Computed values

Ba2GaAl (R3m) was studied in r²SCAN, where its near-Fermi-level density of states (DOS, window half-width ≈ 0.4 eV) equals 0.757 states/eV per atom.
The (001) surface of Ti-Mn-Ir compound Ti5MnIr6 (P2/m) (6.6 Å film) was studied in MACE-MPA-0 (machine-learned potential) (remark: not the ground state), where its surface energy equals 2.10 J m-2.
The (001) surface of Ti-Nb compound Ti4Nb3 (I4/mmm) (11.1 Å film) was studied in r²SCAN, where its work function φ equals 3.69 eV.
the Mg-Ag-Zn compound MgAg3Zn3 (P6_3/m) was studied in GGA-PBEsol, where its average volume per atom equals 15.6 Å^3/atom.
Within SCAN+rVV10, MgPb2I6 (magnesium lead iodide) (C2/m) is found to have a CBM effective mass of 0.42 m0.
Within r²SCAN, the (110) surface of Ba4GaO (barium gallium oxide) (Pmn2_1) (12.4 Å film) is found to have a calculated VBM–CBM gap of 0.00 eV.
A Ga atom occupying a B lattice site in Ba2SrB2O6 (R-3m) (1 in 8) was studied in HSE, where its calculated largest eigenvalue gap in the neighborhood of the Fermi level equals 4.908 eV and its calculated E_gap (HOMO-LUMO) equals 4.908 eV.
Within r²SCAN, the (110) surface of YCuP (yttrium copper phosphide) (I4_1md) (4.1 Å film) is found to have a work function φ of 3.23 eV.